First-principles data

RPBE//r²SCAN+rVV10 predicts that the ligand transfer F* + Si(CH3)3(NMe2) → NMe2* + SiF(CH3)3, which hands NMe2 to a top Al atom (originally bonded to 2 O and 2 F) on amorphous Al2O3 with 7.2 F per nm² (1.11 nm² cell) (remark: r2SCAN+rVV10 missed its lab check on barriers; a higher saddle may lie on the way; one patch of a glass that a learned potential made; the surface is metastable, as it has a lower form) has a reaction barrier with respect to the adsorbed reactant of 1.02 eV, an E_TS relative to the separated reactants of 0.93 eV, a reverse barrier height referenced to the adsorbed products of 0.39 eV and an overall activation barrier including product desorption (maximum energy increase from any state to a subsequent one) of 1.02 eV.
r²SCAN+rVV10 predicts that the reaction H2O → OH* + H* (dissociative adsorption) on bare Nb(110) facet (A = 1.23 nm² per surface cell) (remark: this method missed its lab check on barriers) has an activation energy with respect to the adsorbed reactant of 0.16 eV, a TS energy vs. separated reactants of -0.69 eV and a backward reaction barrier of 2.61 eV.
HSE06-D3(BJ)//r²SCAN+rVV10 gives the etch step (*Ge)2(*GeH)Si(OH) + HF(g) → (*Ge)(*GeH)SiF(OH) + *GeH (HF breaking the Si-Ge back bond) on Si₀.₅Ge₀.₅(100) surface with OH on the Si atom and H on the Ge atom of every dimer, on alternating sides of the dimer row (central Si with r(Si–O) = 1.66 Å and r(Si–Ge) = 2.38, 2.39, 2.46 Å before reaction, scissile bond 2.38 Å, A_cell = 1.22 nm²) (remark: r2SCAN+rVV10 missed its lab check on barriers; one random arrangement of the alloy) a reaction barrier measured from the adsorbed initial state of 1.92 eV, an E_TS (relative to separated reactants) of 1.28 eV and a ΔE‡_rev of 1.80 eV.
HSE06-D3(BJ)//r²SCAN+rVV10 with a ωB97M-V cluster correction predicts that the reaction N-TaCl4* + N2H4 → N-TaCl3(NHNH2)* + HCl (co-reactant's ligand exchange; following N-H* + TaCl5 → N-TaCl4* + HCl; the grafted Ta is bonded to one N of the surface; one surface proton has also moved) on β-Si₃N₄(0001) surface with 6.0 NH₂/nm² and 6.0 NH/nm² (in-plane supercell area of 1.50 nm²) (remark: r2SCAN+rVV10 missed its lab check on barriers; a higher saddle may lie on the way; other bonds change too) has a ΔE‡ relative to the adsorbed reactants of 1.42 eV, an energy of the transition state with respect to the infinitely separated reactants of 0.43 eV and a reverse activation barrier from an intermediate of 0.52 eV.
r²SCAN+rVV10 predicts that the etch step (*Ge)2(*GeH)Ge(CH3) + H2O(g) → (*Ge)2Ge(CH3)(OH) + *GeH2 (H2O breaking the Ge-Ge dimer bond) on Ge(100)(2×1) with two H atoms per dimer (one on each Ge) (simulation cell of 1.28 nm²) (remark: this method missed its lab check on barriers) has a reaction barrier measured from the adsorbed initial state of 1.37 eV, an E_TS (relative to separated reactants) of 1.15 eV, a ΔE‡_rev of 1.08 eV and an overall reaction barrier, taken as the greatest climb from any state to one after it of 1.37 eV.
HSE06-D3(BJ)//r²SCAN+rVV10 predicts that the reaction O-SiI3* + H2O → O-SiI2(OH)* + HI (co-reactant's ligand exchange; following O-H* + SiI4 → O-SiI3* + HI; the grafted Si is bonded to one O of the surface) on α-cristobalite SiO2(101) with 4.9 single silanols per nm² (1.63 nm² cell) (remark: r2SCAN+rVV10 missed its lab check on barriers) has a ΔE‡ relative to the adsorbed reactants of 0.91 eV, an energy of the transition state with respect to the infinitely separated reactants of 0.16 eV and a reverse activation barrier E_a,r with respect to the adsorbed products of 1.02 eV.
HSE06-D3(BJ)//r²SCAN+rVV10 predicts that the etch step F2(g) → F (on its neighbour Si) + F (on the site's own Si), with the surface's Si-Si and Si-Si (the named bond) parted, and Si-Cl formed (the first reaction of F2 near the Si-Si back bond of (*Si)2SiCl2; once the site has reacted with 1 Cl2) on Si(111) whose top-layer Si atoms each carry one Cl (surface area of 1.15 nm² per cell) (remark: r2SCAN+rVV10 missed its lab check on barriers; a structure isn't fully relaxed; an adsorbed atom starts beneath the surface; another bond may react more easily; includes the strain of a crowded layer) has a reaction barrier with respect to the adsorbed reactant of 0.77 eV, an E_TS relative to the separated reactants of 0.75 eV, a backward reaction barrier of 7.90 eV and an overall activation barrier (maximum energy increase from any state to a subsequent one) of 0.77 eV.
PBE0-D3(BJ) on r²SCAN+rVV10 geometries gives the reaction Ge-S + H2 → Ge-H + H-S of one molecule with one Ge-S bond in amorphous GeS2 (at the bond with the lowest transition state found) (remark: barely checked against measurements; a learned potential made the glass; probably about 0.2 eV too low, to judge by coupled cluster on molecules; a higher saddle may lie on the way) a transition-state energy above the molecule's lowest state beside the bond of 0.64 eV.